{"compound": "Cd2Zn6S5Se3", "space_group": "P3m1, No. 156", "system": "under biaxial strain of +1.5% in the (11-20) plane", "method": "PBEsol", "lattice constant a [Å]": 3.958, "lattice constant c [Å]": 26.40, "density [g/cm³]": 4.770, "mean distance to the nearest neighbour [Å]": 2.392, "shortest distance from Se to its first shell of neighbours [Å]": 2.437, "longest distance from Se to its first shell of neighbours [Å]": 2.632}
{"compound": "Al4Se3S", "space_group": "P3m1", "system": "+1% uniaxial strain along [11-20]", "method": "PBE+D3(BJ)", "lowest optical phonon at the zone centre (negative if imaginary) [cm⁻¹]": 21.70, "mean electronic relative permittivity": 6.528}
{"compound": "ZnSiN2", "space_group": "R3m", "method": "PET-OMat-S (machine-learned potential)", "volume [Å³ per atom]": 10.8}
{"compound": "Ge3SiO8", "space_group": "C2/m, No. 12", "system": "uniaxial strain ε = -2.4% along [001]", "method": "GW (G0W0 from PBE)", "calculated band gap [eV]": 4.83}
{"compound": "SnGe", "space_group": "F-43m", "system": "at 4 GPa", "method": "GFN1-xTB (tight binding)", "volume [Å³ per atom]": 26.8}
{"compound": "TlGaPAs", "space_group": "Pmm2, No. 25", "system": "biaxially strained by +1.5% in the (001) plane, cell otherwise fixed", "method": "PBEsol", "energy relative to the unstrained cell [meV/atom]": 4.367, "mean in-plane stress, positive in tension [GPa]": 1.912}
{"compound": "Ru2PtNi", "space_group": "P4mm, No. 99", "system": "under biaxial strain of -2.4% in the (001) plane", "method": "PBE", "density of states within about 0.2 eV of the Fermi level [states/eV per atom]": 1.166, "mean Fermi velocity [10⁵ m/s]": 3.889, "energy relative to the unstrained cell [meV/atom]": 22.19, "mean in-plane stress, positive in tension [GPa]": -11.41}
{"compound": "Ga7PAs6", "space_group": "R3m, No. 160", "system": "under biaxial strain of -3.6% in the (0001) plane", "method": "PBE", "strain normal to the (0001) plane [%]": 1.593}
{"compound": "AlCu", "space_group": "P63/mmc, No. 194", "method": "LDA", "density of states within about 0.2 eV of the Fermi level [states/eV per atom]": 0.429, "mean Fermi velocity [10⁵ m/s]": 9.517}
{"compound": "RuCo2Ni2Si10", "space_group": "I4mm", "system": "-2.25% biaxial strain in the (001) plane", "method": "PW91", "density of states within about 0.4 eV of the Fermi level [states/eV per atom]": 0.282}
{"compound": "MgCoSiO4 olivine", "method": "PBE+U", "energy of formation [eV per atom]": -2.67}
{"compound": "CaFe2PAs", "space_group": "I4mm", "method": "MACE-MPA-0 (machine-learned potential)", "volume [Å³ per atom]": 15.4}
{"compound": "LuNbO4", "space_group": "Cmmm", "system": "at 1.5 GPa", "method": "PBEsol", "mean electron mass [electron masses]": 0.85}
{"compound": "Zr3Ag", "space_group": "Pm-3m, No. 221", "system": "under biaxial strain of -1% in the (001) plane", "method": "MACE-MPA-0 (machine-learned potential)", "lowest optical phonon at the zone centre (negative if imaginary) [cm⁻¹]": 97.45}
{"compound": "PtNi3", "space_group": "Pm-3m", "system": "on the lattice of MnNi3", "method": "PBEsol", "lowest optical phonon at the zone centre (negative if imaginary) [cm⁻¹]": 185.2}
{"compound": "Ga2BP3", "space_group": "Imm2", "method": "PBE+D4", "remark": "doubtful: it includes the strain energy of another functional's geometry", "energy of formation [eV per atom]": -0.32}
{"compound": "B2 PtAl", "system": "biaxially strained by +1.5% in the (001) plane, cell otherwise fixed", "method": "PBE", "remark": "without LO-TO splitting", "top optical phonon [cm⁻¹]": 190}
{"compound": "H2HgSnO4", "space_group": "Pmc21", "method": "SCAN", "hole mass (harmonic mean over directions) [m_e]": 2.337}
{"compound": "Ga4TeSeS2", "system": "freestanding sheet, +4% in-plane biaxial strain", "method": "LDA", "remark": "doubtful", "ionization potential [eV]": 6.01}
{"compound": "3R β-CuCNS", "space_group": "R3m", "method": "PBEsol", "hole mass (harmonic mean over directions) [m_e]": 0.642}
{"compound": "Na6Cl5Br", "space_group": "Cmmm, No. 65", "system": "biaxially strained by -1.5% in the (010) plane, cell otherwise fixed", "method": "SevenNet-l3i5 (machine-learned potential)", "energy relative to the unstrained cell [meV/atom]": 2.015, "mean in-plane stress, positive in tension [GPa]": -0.949}
{"compound": "In2B3As5", "space_group": "Fmm2", "system": "at 0.5 GPa", "method": "LDA", "volume [Å³ per atom]": 18.0}
{"compound": "CdHgBr4", "system": "freestanding sheet, ΔL/L0 = +3.2% along the in-plane direction orthogonal to a shortest lattice vector, other dimensions clamped", "method": "HSE06@PBE", "ionization potential [eV]": 7.86}
{"compound": "In2PSb", "space_group": "P4/mmm, No. 123", "method": "r2SCAN", "volume [Å³ per atom]": 24.8}